Simulation summary

Calculations on monoclinic Hf2VS4Te2 (C2/m) with rVV10 yield an average interlayer spacing of 6.592 Å.
With r2SCAN+rVV10, we obtain for NbW2S4Te2 (Cm) an average interlayer spacing of 6.477 Å.